DFT results

DFT-r2SCAN run on Ag₆ZnGa₈ in R-3, No. 148 finished: minimum Ag–Ga interatomic distance = 2.62 angstrom, minimum Ag–Zn interatomic distance = 2.71 angstrom, closest Ga–Ga contact distance = 2.75 angstrom
DFT-r2SCAN run on Ta7(P2O7)8 in P-1 finished: minimum P–O interatomic distance = 1.44 angstrom, minimum Ta–O interatomic distance = 1.93 angstrom
r2SCAN+U run on CaMn₂O₄ in P-1, No. 2 finished: minimum Mn–O interatomic distance = 1.90 angstrom, minimum Ca–O interatomic distance = 2.35 angstrom
DFT-r2SCAN run on Rh₆Ga₅Ge in Cmmm, No. 65 finished: minimum Rh–Ga interatomic distance = 2.59 angstrom, minimum Rh–Ge interatomic distance = 2.59 angstrom